{"formula": "monoclinic HfO2", "sg": "P21/c", "case": "Y on Hf's site next to a vacancy of O, on the O site with 3 Hf neighbours at a mean 2.08 Å, net spin 0 μB at charge +1 and 1 μB at charge 0, in a metastable form at charge 0", "xc": "DD-r2SCAN", "remark": "the host also self-traps holes; such barriers missed their lab check, and real ones can be far lower", "classical capture barrier from the configuration-coordinate curves (hole capture at charge 0) [eV]": 2.21, "Marcus capture barrier (hole capture at charge 0) [eV]": 1.65}
{"formula": "beta-gallium sesquioxide", "sg": "C2/m", "case": "calcium–vacancy complex (Ca_Ga–V_Ga), at Ga sites with 4 O neighbors (average 1.84 Å) and 6 O neighbors (average 2.00 Å), spin moment 1 μB in the -1 charge state and 0 μB in the -2 charge state", "xc": "DD-r2SCAN", "remark": "one charge is never the lowest (negative U); the carrier changes its orbital on the way; the host also self-traps holes; from an extrapolated curve; such barriers missed their lab check, and real ones can be far lower", "classical capture barrier from the configuration-coordinate curves (hole capture at charge -2) [eV]": 0.27}
{"formula": "wurtzite gallium mononitride", "case": "cadmium–magnesium complex (Cd_Ga–Mg_Ga), total magnetic moment 2 μB for q = 0 and 1 μB for q = -1", "xc": "r²SCAN", "remark": "from an extrapolated curve; such barriers missed their lab check, and real ones can be far lower", "classical capture barrier from the configuration-coordinate curves (hole capture at charge -1) [eV]": 0.00}
{"formula": "HfZrO4 (hafnium zirconate)", "sg": "Pc", "case": "yttrium–vacancy complex (Y_Zr–V_O), O site, 1 Hf + 2 Zr neighbours at a mean 2.11 Å, net moment 0 μB at charge +1 and 1 μB at charge 0", "xc": "HISS", "remark": "such barriers missed their lab check, and real ones can be far lower", "classical capture barrier from the configuration-coordinate curves (electron capture at charge +1) [eV]": 0.11, "Marcus capture barrier (electron capture at charge +1) [eV]": 0.10}
{"formula": "diamond cubic elemental silicon", "case": "germanium–zinc complex (Ge_Si–Zn_Si), total magnetic moment 1 μB for q = -1 and 0 μB for q = -2", "xc": "DD-r2SCAN", "remark": "the carrier changes its orbital on the way; such barriers missed their lab check, and real ones can be far lower", "classical capture barrier from the configuration-coordinate curves (electron capture at charge -1) [eV]": 0.13, "Marcus capture barrier (electron capture at charge -1) [eV]": 0.21, "Marcus capture barrier (hole capture at charge -2) [eV]": 0.49}
{"formula": "baddeleyite (zirconium(IV) oxide)", "case": "technetium at the zirconium position (Tc_Zr), total magnetic moment 1 μB for q = -4 and 0 μB for q = -5", "xc": "r²SCAN", "remark": "one charge is never the lowest (negative U); such barriers missed their lab check, and real ones can be far lower", "classical capture barrier from the configuration-coordinate curves (electron capture at charge -4) [eV]": 0.09, "Marcus capture barrier (electron capture at charge -4) [eV]": 0.09}
{"formula": "theta-Al2O3", "sg": "C2/m", "case": "N on O's site, on the O site with 3 Al neighbours at a mean 1.83 Å, net spin 0 μB at charge +3 and 1 μB at charge +2", "xc": "DD-r2SCAN", "remark": "it has rearranged away from the named sites; the same atoms are lower as another defect; a lower electronic state was found; the carrier changes its orbital on the way; one vibration describes it poorly; such barriers missed their lab check, and real ones can be far lower", "classical capture barrier from the configuration-coordinate curves (hole capture at charge +2) [eV]": 0.32}
{"formula": "3C-carborundum", "sg": "F-43m", "case": "manganese at the silicon position (Mn_Si), total magnetic moment 3 μB for q = 0 and 4 μB for q = -1", "xc": "HSE06", "remark": "the carrier changes its orbital on the way; from an extrapolated curve; such barriers missed their lab check, and real ones can be far lower", "classical capture barrier from the configuration-coordinate curves (hole capture at charge -1) [eV]": 1.27}